Simulation summary

Calculations on SbSF in P21 with r2SCAN+D4 yield a mass density of 4.55 g/cm3.